Computed values

With r2SCAN, we obtain for germanium containing 10^20.15 gallium atoms per cm³ and grown at 700 °C a log10 of the holes per cm³ of 20.15, an acceptor level of 0.00847 eV, a log10 of the solubility per cm³ of 20.82 and a supersaturation of -0.494 eV.
With DFT (r2SCAN), we obtain for CaAgAs (space group No. 129) a density of 5.63 g/cm³, an energy above competing phases of 51 meV/atom and a cohesive energy of 3.46 eV/atom.
Calculations on the (001) surface of TlPb2O2Br3 (space group C2/m) with optB86b-vdW yield a surface energy of 0.30 J/m2.
With r2SCAN+rVV10, we obtain for the (101) Ce<sub>2</sub>BiN<sub>2</sub> surface (space group No. 139) a surface energy of 1.03 J/m2.